Computed values

Compound  Space group  Case  Theory  Remark  Result  measured
TlCuZrS3  Cmcm  no spin  r2SCAN  -  density 5.81 g/cm³; cohesive energy 4.60 eV/atom  -
Br2NbS2  C2/m  -  r2SCAN  -  magnetic moment 0.00 μB/atom  -
Bi2O2S  I4/mmm  -  vdW-DF-cx  -  magnetic moment 0.00 μB/atom  -
calcium chromium fluoride Ca2CrF6  Cmmm  -  PBE  -  magnetic moment 0.00 μB/atom  -
silver bromide AgBr  P6_3/mmc  -  HSE06  -  calculated least direct gap 2.55 eV  AgBr (phase not stated): smallest direct gap 4.44 eV (4.2 K, exciton peak plus binding energy, optical absorption)
lithium niobium osmium silicide LiNbOsSi  F-43m  -  PBE  -  formation energy -0.47 eV/atom  -
titanium tantalum telluride TiTaTe4  P2/c  -  r2SCAN+rVV10  -  magnetic moment 0.00 μB/atom  -
barium copper oxide BaCu2O2  I4_1/amd  -  PBEsol  -  magnetic moment 0.00 μB/atom  -
ZrNbB4  P6/mmm  -  the RPA on formation and cohesion (on PBEsol's orbitals)  from hcp Zr  formation energy by the RPA -0.91 eV per atom  -
cesium rubidium vanadium chloride Cs2RbVCl6  P-1  -  r2SCAN+U  -  largest atomic moment 1.76 μB; magnetisation 0.07 T; lead of parallel spins over the best other order 0.0 meV per magnetic atom  -
Mg4VO5  I4/m  -  r2SCAN  -  magnetic moment 0.00 μB/atom  -
K4MgO12Te3  P1  -  r2SCAN  -  formation energy -1.59 eV/atom  -